Calculated properties

crystal  system  functional  remark  result
the aqueous cleavage of the Si-N bond of Si(SiH3)(NH2)2-NHSiH3 (a cluster model of silicon-rich nitride) by water (helped by H3PO4)  3 further explicit waters, etchant at 1 mol/L, associative path  r2SCAN-D4/SMD//B3LYP-D4  this method missed its lab check  Gibbs energy of the reactant complex relative to the separated reactants (25 °C) -8.7 kJ/mol; Gibbs energy of the first transition state relative to the separated reactants (Si-O forms, 25 °C) 24.6 kJ/mol; Gibbs energy of the first intermediate relative to the separated reactants (adduct, 25 °C) -8.7 kJ/mol; Gibbs energy of the second transition state relative to the separated reactants (2 H transfers, 25 °C) -12.5 kJ/mol; Gibbs energy of the second intermediate relative to the separated reactants (adduct, 25 °C) -57.1 kJ/mol; Gibbs energy of the third transition state relative to the separated reactants (H transfer, 25 °C) -24.3 kJ/mol
the aqueous cleavage of the Si-O bond of Si(OH)3-OSiH3 (a cluster model of SiO2) by F⁻  4 further explicit waters, etchant at 1 mol/L, associative path  LC-ωPBE-D3(BJ)/SMD//B3LYP-D4  this method missed its lab check  Gibbs energy of the reactant complex relative to the separated reactants (25 °C) 12.7 kJ/mol; Gibbs energy of the first transition state relative to the separated reactants (Si-F forms, 25 °C) 43.6 kJ/mol; Gibbs energy of the intermediate relative to the separated reactants (adduct, 25 °C) 27.0 kJ/mol; Gibbs energy of the second transition state relative to the separated reactants (Si-O breaks, 25 °C) 65.7 kJ/mol; Gibbs energy of the product complex relative to the separated reactants (25 °C) 30.8 kJ/mol
reaction of F⁻(aq) with the low-k SiOCH model cluster Si(CH3)3-CH3 that breaks the Si–C bond  explicit solvation by 3 extra waters, 1 molar etchant, direct channel, not via an adduct  r2SCAN-D4/SMD//B3LYP-D4  this method missed its lab check  Gibbs energy of the reactant complex relative to the separated reactants (25 °C) 27.1 kJ/mol; Gibbs energy of the transition state relative to the separated reactants (Si-F forms, Si-C breaks and 2 H transfers, 25 °C) 187.3 kJ/mol; Gibbs energy of the product complex relative to the separated reactants (25 °C) -12.3 kJ/mol
Si-H cleavage by OH⁻(aq) in SiH(SiH3)2-H (cluster model for Si)  with 6 extra explicit water molecules and 1 M etchant, via an associative route  r2SCAN-D4/SMD//B3LYP-D4  this method missed its lab check  Gibbs energy of the reactant complex relative to the separated reactants (25 °C) 27.3 kJ/mol; Gibbs energy of the first transition state relative to the separated reactants (Si-O forms, 25 °C) 54.0 kJ/mol; Gibbs energy of the intermediate relative to the separated reactants (adduct, 25 °C) 39.9 kJ/mol; Gibbs energy of the second transition state relative to the separated reactants (Si-H breaks and H transfer, 25 °C) 60.3 kJ/mol; Gibbs energy of the product complex relative to the separated reactants (25 °C) -57.0 kJ/mol
aqueous cleavage of the Si-H bond of Si(SiH3)(PH2)(OH)-H (a cluster model of silicon with phosphorus) by HF2⁻  with 3 extra explicit water molecules and 1 M etchant, via an associative route  ωB97M-V/SMD//B3LYP-D4  this method missed its lab check  Gibbs energy of the reactant complex relative to the separated reactants (25 °C) 23.7 kJ/mol; Gibbs energy of the first transition state relative to the separated reactants (Si-F forms, 25 °C) 54.1 kJ/mol; Gibbs energy of the intermediate relative to the separated reactants (adduct, 25 °C) 32.9 kJ/mol; Gibbs energy of the second transition state relative to the separated reactants (Si-H breaks and H transfer, 25 °C) 57.1 kJ/mol; Gibbs energy of the product complex relative to the separated reactants (25 °C) -83.1 kJ/mol
HF-assisted hydrolysis of the Si–F bond in Si(OSiH3)(OH)2–F (a cluster model of fluorinated SiO2) in aqueous solution  with 3 extra explicit water molecules and 1 M etchant, via an associative route  LC-ωPBE-D3(BJ)/SMD//B3LYP-D4  this method missed its lab check  Gibbs energy of the reactant complex relative to the separated reactants (25 °C) 18.3 kJ/mol; Gibbs energy of the first transition state relative to the separated reactants (Si-O forms and H transfer, 25 °C) 65.9 kJ/mol; Gibbs energy of the intermediate relative to the separated reactants (adduct, 25 °C) 53.4 kJ/mol; Gibbs energy of the second transition state relative to the separated reactants (Si-F breaks and H transfer, 25 °C) 76.5 kJ/mol; Gibbs energy of the product complex relative to the separated reactants (25 °C) 40.3 kJ/mol
Si–Sn bond cleavage in SiH2(OH)-SnH3 (a cluster model of SiGeSn) by HF2⁻ in aqueous solution  explicit solvation by 3 extra waters, 1 molar etchant, direct channel, not via an adduct  ωB97M-V/SMD//B3LYP-D4  this method missed its lab check  Gibbs energy of the reactant complex relative to the separated reactants (25 °C) 20.8 kJ/mol; Gibbs energy of the first transition state relative to the separated reactants (Si-F forms, Si-Sn breaks and 2 H transfers, 25 °C) 57.5 kJ/mol; Gibbs energy of the first intermediate relative to the separated reactants (with the bond broken and a new group on the center, 25 °C) -8.9 kJ/mol; Gibbs energy of the second transition state relative to the separated reactants (Si-F forms and H transfer, 25 °C) 10.1 kJ/mol; Gibbs energy of the second intermediate relative to the separated reactants (with the bond broken and a new group on the center, 25 °C) -8.0 kJ/mol; Gibbs energy of the third intermediate relative to the separated reactants (with the bond broken and a new group on the center, 25 °C) -21.5 kJ/mol
aqueous-phase scission of the germanium–oxygen bond in GeCl2(OH)-OGeH3 (a molecular model for GeO2) by HCl  associative reaction path, 1 M etchant as a preformed complex, 3 added explicit waters  PBE0-D3(BJ)/SMD//B3LYP-D4  this method missed its lab check  Gibbs energy of the reactant complex relative to the separated reactants (25 °C) 9.2 kJ/mol; Gibbs energy of the first transition state relative to the separated reactants (Ge-Cl forms, 25 °C) 31.8 kJ/mol; Gibbs energy of the first intermediate relative to the separated reactants (adduct, 25 °C) 28.0 kJ/mol; Gibbs energy of the second intermediate relative to the separated reactants (adduct, 25 °C) 30.5 kJ/mol; Gibbs energy of the third transition state relative to the separated reactants (Ge-O breaks, 25 °C) 44.6 kJ/mol; Gibbs energy of the product complex relative to the separated reactants (25 °C) 23.0 kJ/mol
aqueous Ge-O scission with H2O2 as the etching species (no O-O cleavage, Ge(OH)F2-OGe(OH)3 cluster for GeO2)  with 3 extra explicit water molecules and 1 M etchant, via an associative route  ωB97M-V/SMD//B3LYP-D4  this method missed its lab check  Gibbs energy of the reactant complex relative to the separated reactants (25 °C) 13.8 kJ/mol; Gibbs energy of the first transition state relative to the separated reactants (Ge-O forms, 25 °C) 21.3 kJ/mol; Gibbs energy of the first intermediate relative to the separated reactants (adduct, 25 °C) -1.2 kJ/mol; Gibbs energy of the second transition state relative to the separated reactants (Ge-O forms, 25 °C) 22.1 kJ/mol; Gibbs energy of the second intermediate relative to the separated reactants (adduct, 25 °C) 11.0 kJ/mol; Gibbs energy of the third transition state relative to the separated reactants (H transfer, 25 °C) 19.2 kJ/mol
aqueous cleavage of the Ga-O bond of Ga(OH)2(H2O)-OZn(OH)(H2O)2 (a cluster model of an oxide of In, Ga, Zn or Sn, such as IGZO or ITO) by F⁻  1 M etchant, 3 more waters treated explicitly, bond from the metal to the incoming group forms first  ωB97M-V/C-PCM//B3LYP-D4  this method missed its lab check; includes the metal's uptake of water; the metal may hold too few waters; forms with a further bridge, which can be much lower, were left out  Gibbs energy of the reactant complex relative to the separated reactants (25 °C) -3.3 kJ/mol; Gibbs energy of the first transition state relative to the separated reactants (Ga-F forms, 25 °C) 13.6 kJ/mol; Gibbs energy of the intermediate relative to the separated reactants (with the bond whole and a new group other than water on the metal, 25 °C) -11.3 kJ/mol; Gibbs energy of the second transition state relative to the separated reactants (Ga-O breaks, 25 °C) 5.8 kJ/mol; Gibbs energy of the product complex relative to the separated reactants (25 °C) 2.8 kJ/mol
Ge–Sn bond cleavage in Ge(OH)3-SnH3 (a cluster model of GeSn) by HF2⁻ in aqueous solution  with 3 extra explicit water molecules and 1 M etchant, via an associative route  r2SCAN-D4/SMD//B3LYP-D4  this method missed its lab check  Gibbs energy of the reactant complex relative to the separated reactants (25 °C) 12.4 kJ/mol; Gibbs energy of the first transition state relative to the separated reactants (Ge-F forms, 25 °C) 36.6 kJ/mol; Gibbs energy of the first intermediate relative to the separated reactants (adduct, 25 °C) 29.9 kJ/mol; Gibbs energy of the second transition state relative to the separated reactants (Ge-Sn breaks, 25 °C) 94.9 kJ/mol; Gibbs energy of the second intermediate relative to the separated reactants (with the bond broken and a new group on the center, 25 °C) 78.9 kJ/mol; Gibbs energy of the third transition state relative to the separated reactants (Ge-F forms and H transfer, 25 °C) 91.2 kJ/mol
Ge cluster model Ge(GeH3)3-GeH3 undergoing Ge-Ge oxidation by peroxyacetic acid in water  3 additional explicit water molecules, 1 M etchant, single-step oxidation  LC-ωPBE-D3(BJ)/SMD//B3LYP-D4  this method missed its lab check  Gibbs energy of the reactant complex relative to the separated reactants (25 °C) 21.9 kJ/mol; Gibbs energy of the transition state relative to the separated reactants (2 Ge-O bonds form, Ge-Ge breaks and O-O breaks, 25 °C) 176.0 kJ/mol; Gibbs energy of the product complex relative to the separated reactants (25 °C) -320.2 kJ/mol
F⁻-induced Ge–Si bond scission in the SiGe model cluster GeH(SiH3)2-SiH3 in water  explicit solvation by 3 extra waters, 1 molar etchant, direct channel, not via an adduct  r2SCAN-D4/SMD//B3LYP-D4  this method missed its lab check  Gibbs energy of the reactant complex relative to the separated reactants (25 °C) 34.8 kJ/mol; Gibbs energy of the first transition state relative to the separated reactants (Ge-F forms, Ge-O forms and Ge-Si breaks, 25 °C) 180.3 kJ/mol; Gibbs energy of the intermediate relative to the separated reactants (with the bond broken and a new group on the center, 25 °C) 177.2 kJ/mol; Gibbs energy of the second transition state relative to the separated reactants (H transfer, 25 °C) 168.9 kJ/mol; Gibbs energy of the product complex relative to the separated reactants (25 °C) 67.1 kJ/mol
H2SO4-mediated Si–N bond cleavage in the Si(OH)3-N(SiH3)2 cluster model of SiN_x in water  associative reaction path, 1 M etchant as a preformed complex, 3 added explicit waters  r2SCAN-D4/SMD//B3LYP-D4  this method missed its lab check  Gibbs energy of the reactant complex relative to the separated reactants (25 °C) 7.7 kJ/mol; Gibbs energy of the first transition state relative to the separated reactants (Si-O forms and H transfer, 25 °C) 45.8 kJ/mol; Gibbs energy of the intermediate relative to the separated reactants (adduct, 25 °C) 26.8 kJ/mol; Gibbs energy of the second transition state relative to the separated reactants (Si-N breaks, 25 °C) 34.0 kJ/mol; Gibbs energy of the product complex relative to the separated reactants (25 °C) -5.6 kJ/mol
aqueous reaction between HF and Si(OH)3-C(SiH3)3 (a cluster analogue of SiC or SiCO) that breaks the Si–C linkage  with 3 extra explicit water molecules and 1 M etchant, via an associative route  ωB97M-V/SMD//B3LYP-D4  this method missed its lab check  Gibbs energy of the reactant complex relative to the separated reactants (25 °C) 17.9 kJ/mol; Gibbs energy of the first transition state relative to the separated reactants (Si-F forms, 25 °C) 72.7 kJ/mol; Gibbs energy of the first intermediate relative to the separated reactants (adduct, 25 °C) 39.8 kJ/mol; Gibbs energy of the second intermediate relative to the separated reactants (with the bond broken and a new group on the center, 25 °C) 100.7 kJ/mol; Gibbs energy of the third transition state relative to the separated reactants (3 H transfers, 25 °C) 105.1 kJ/mol; Gibbs energy of the product complex relative to the separated reactants (25 °C) -75.4 kJ/mol
Si-Si bond scission (Si cluster model: Si(SiH3)(OH)2-SiH3, etchant: HF + CH3COOH, solvent: water)  associative reaction path, 1 M etchant as a preformed complex, 3 added explicit waters  PBE0-D3(BJ)/SMD//B3LYP-D4  this method missed its lab check  Gibbs energy of the reactant complex relative to the separated reactants (25 °C) 11.2 kJ/mol; Gibbs energy of the first transition state relative to the separated reactants (Si-F forms, 25 °C) 45.2 kJ/mol; Gibbs energy of the intermediate relative to the separated reactants (adduct, 25 °C) 37.0 kJ/mol; Gibbs energy of the second transition state relative to the separated reactants (Si-Si breaks and 2 H transfers, 25 °C) 68.0 kJ/mol; Gibbs energy of the product complex relative to the separated reactants (25 °C) -100.3 kJ/mol